DFT results

Task: estimate the Boltzmann equation in r2SCAN+U result for α-copper(II) orthovanadate in P-1, triclinic.
Answer: share of the lattice thermal conductivity that is tunnelling between modes at 300 K by the Boltzmann equation in r2SCAN+U 9.63 % and mean width of the phonons, as a share of their frequency, in r2SCAN+U at 300 K 2.6 %

Task: estimate the Boltzmann equation in r2SCAN+U result for NdMnO4 in I4_1/amd, tetragonal.
Answer: share of the lattice thermal conductivity that is tunnelling between modes at 300 K by the Boltzmann equation in r2SCAN+U 3.00 % and mean width of the phonons, as a share of their frequency, at 300 K by the Boltzmann equation in r2SCAN+U 1.90 %

Task: estimate the Boltzmann equation in r2SCAN+U result for chromium niobate in C2/m, monoclinic.
Answer: share of the lattice thermal conductivity that is tunnelling between modes at 300 K by the Boltzmann equation in r2SCAN+U 1.95 % and mean width of the phonons, as a share of their frequency, at 300 K by the Boltzmann equation in r2SCAN+U 1.07 %

Q: What does Boltzmann equation in r2SCAN+U give for orthorhombic Gd2TiO5?
A: The share of the lattice thermal conductivity that is tunnelling between modes at 300 K by the Boltzmann equation in r2SCAN+U is 7.79 % and the mean width of the phonons, as a share of their frequency, at 300 K by the Boltzmann equation in r2SCAN+U is 2.15 %.

Q: What does Boltzmann equation in r2SCAN+U give for FeAlO3 in R-3, rhombohedral?
A: The share of the lattice thermal conductivity that is tunnelling between modes at 300 K by the Boltzmann equation in r2SCAN+U is 2.72 % and the mean width of the phonons, as a share of their frequency, at 300 K by the Boltzmann equation in r2SCAN+U is 1.23 %.

Q: What does Boltzmann equation in r2SCAN+U give for lanthanum chromium borate in R32, rhombohedral?
A: The share of the lattice thermal conductivity that is tunnelling between modes at 300 K by the Boltzmann equation in r2SCAN+U is 5.31 % and the mean width of the phonons, as a share of their frequency, at 300 K by the Boltzmann equation in r2SCAN+U is 0.99 %.

Q: What does Boltzmann equation in r2SCAN+U give for NiHfF6 in R-3, rhombohedral?
A: The share of the lattice thermal conductivity that is tunnelling between modes at 300 K by the Boltzmann equation in r2SCAN+U is 7.65 % and the mean width of the phonons, as a share of their frequency, at 300 K by the Boltzmann equation in r2SCAN+U is 3.27 %.

Q: What does Boltzmann equation in r2SCAN+U give for Ba2U2O7 in Imma?
A: The share of the lattice thermal conductivity that is tunnelling between modes at 300 K by the Boltzmann equation in r2SCAN+U is 30.69 % and the mean width of the phonons, as a share of their frequency, in r2SCAN+U at 300 K is 5.0 %.

Task: estimate the Boltzmann equation in r2SCAN+U+rVV10 result for Ge2Te3 in P-31m, trigonal.
Answer: share of the lattice thermal conductivity that is tunnelling between modes at 300 K by the Boltzmann equation in r2SCAN+U 6.13 % and mean width of the phonons, as a share of their frequency, at 300 K by the Boltzmann equation in r2SCAN+U 2.56 %

Task: estimate the Boltzmann equation in r2SCAN+U result for MgNi2F6 in P-31m, trigonal.
Answer: share of the lattice thermal conductivity that is tunnelling between modes at 300 K by the Boltzmann equation in r2SCAN+U 3.44 % and mean width of the phonons, as a share of their frequency, in r2SCAN+U at 300 K 1.2 %

Q: What does Boltzmann equation in r2SCAN+U give for BaCrTeO6 in C2?
A: The share of the lattice thermal conductivity that is tunnelling between modes at 300 K by the Boltzmann equation in r2SCAN+U is 7.73 % and the mean width of the phonons, as a share of their frequency, at 300 K by the Boltzmann equation in r2SCAN+U is 2.78 %.

Task: estimate the Boltzmann equation in r2SCAN+U result for Ca2VO3 in P-3m1, trigonal.
Answer: share of the lattice thermal conductivity that is tunnelling between modes at 300 K by the Boltzmann equation in r2SCAN+U 0.95 % and mean width of the phonons, as a share of their frequency, at 300 K by the Boltzmann equation in r2SCAN+U 0.84 %

Task: estimate the Boltzmann equation in r2SCAN+U result for Ca2NiTeO6 in P2_1/c, monoclinic.
Answer: share of the lattice thermal conductivity that is tunnelling between modes at 300 K by the Boltzmann equation in r2SCAN+U 8.23 % and mean width of the phonons, as a share of their frequency, at 300 K by the Boltzmann equation in r2SCAN+U 1.89 %

Task: estimate the Boltzmann equation in r2SCAN+U result for Ag2ZnMnO4 in P2/m, monoclinic.
Answer: share of the lattice thermal conductivity that is tunnelling between modes at 300 K by the Boltzmann equation in r2SCAN+U 2.00 % and mean width of the phonons, as a share of their frequency, in r2SCAN+U at 300 K 1.5 %

Q: What does Boltzmann equation in r2SCAN+U give for CaLaCoNbO6 in Pc, monoclinic?
A: The share of the lattice thermal conductivity that is tunnelling between modes at 300 K by the Boltzmann equation in r2SCAN+U is 18.21 % and the mean width of the phonons, as a share of their frequency, at 300 K by the Boltzmann equation in r2SCAN+U is 3.04 %.

Task: estimate the Boltzmann equation in r2SCAN+U result for Cu2CdO4 in I4_1/a, tetragonal.
Answer: share of the lattice thermal conductivity that is tunnelling between modes at 300 K by the Boltzmann equation in r2SCAN+U 3.93 %, ratio of the best direction's lattice thermal conductivity to the worst's at 300 K by the Boltzmann equation in r2SCAN+U 1.26, lattice thermal conductivity in its worst direction at 300 K by the Boltzmann equation in r2SCAN+U 8.50 W/(m K), mean width of the phonons, as a share of their frequency, at 300 K by the Boltzmann equation in r2SCAN+U 1.48 % and mean lattice thermal conductivity at 300 K by the Boltzmann equation in r2SCAN+U 9.24 W/(m K)

Q: What does Boltzmann equation in r2SCAN+U give for Ca2CuSb2O8 in C2/m?
A: The share of the lattice thermal conductivity that is tunnelling between modes at 300 K by the Boltzmann equation in r2SCAN+U is 4.00 % and the mean width of the phonons, as a share of their frequency, at 300 K by the Boltzmann equation in r2SCAN+U is 1.80 %.

Task: estimate the Boltzmann equation in r2SCAN+U result for CrP2O7 in P2_1, monoclinic.
Answer: share of the lattice thermal conductivity that is tunnelling between modes at 300 K by the Boltzmann equation in r2SCAN+U 8.34 % and mean width of the phonons, as a share of their frequency, at 300 K by the Boltzmann equation in r2SCAN+U 1.61 %

Task: estimate the Boltzmann equation in r2SCAN+U result for MgNiF6 in R-3, rhombohedral.
Answer: share of the lattice thermal conductivity that is tunnelling between modes at 300 K by the Boltzmann equation in r2SCAN+U 3.27 %, ratio of the best direction's lattice thermal conductivity to the worst's at 300 K by the Boltzmann equation in r2SCAN+U 1.32, lattice thermal conductivity in its worst direction at 300 K by the Boltzmann equation in r2SCAN+U 9.23 W/(m K), mean width of the phonons, as a share of their frequency, at 300 K by the Boltzmann equation in r2SCAN+U 1.83 % and mean lattice thermal conductivity in r2SCAN+U at 300 K 10.23 W/(m K)

Q: What does Boltzmann equation in r2SCAN+U give for pseudobrookite ferric titanate?
A: The share of the lattice thermal conductivity that is tunnelling between modes at 300 K by the Boltzmann equation in r2SCAN+U is 7.62 % and the mean width of the phonons, as a share of their frequency, in r2SCAN+U at 300 K is 3.1 %.

Q: What does Boltzmann equation in r2SCAN+U+rVV10 give for strontium copper tellurate in I4/m, tetragonal?
A: The share of the lattice thermal conductivity that is tunnelling between modes at 300 K by the Boltzmann equation in r2SCAN+U is 11.00 % and the mean width of the phonons, as a share of their frequency, at 300 K by the Boltzmann equation in r2SCAN+U is 3.50 %.

Task: estimate the Boltzmann equation in r2SCAN+U result for hollandite TiO2 in I4/m.
Answer: share of the lattice thermal conductivity that is tunnelling between modes at 300 K by the Boltzmann equation in r2SCAN+U 10.03 %, ratio of the best direction's lattice thermal conductivity to the worst's at 300 K by the Boltzmann equation in r2SCAN+U 2.01, lattice thermal conductivity in its worst direction at 300 K by the Boltzmann equation in r2SCAN+U 4.53 W/(m K), mean width of the phonons, as a share of their frequency, at 300 K by the Boltzmann equation in r2SCAN+U 4.58 % and mean lattice thermal conductivity in r2SCAN+U at 300 K 6.06 W/(m K)
In the lab, TiO2 (rutile, P42/mnm) shows a thermal conductivity of 8.3 W/(m K) (298 K, orientation average from single-crystal values).

Q: What does Boltzmann equation in r2SCAN+U give for Ca2CoTaO6 in P2_1/m, monoclinic?
A: The share of the lattice thermal conductivity that is tunnelling between modes at 300 K by the Boltzmann equation in r2SCAN+U is 16.32 % and the mean width of the phonons, as a share of their frequency, in r2SCAN+U at 300 K is 3.3 %.

Q: What does Boltzmann equation in r2SCAN+U give for Cu2V2O7 in P-1?
A: The share of the lattice thermal conductivity that is tunnelling between modes at 300 K by the Boltzmann equation in r2SCAN+U is 21.08 % and the mean width of the phonons, as a share of their frequency, at 300 K by the Boltzmann equation in r2SCAN+U is 3.36 %.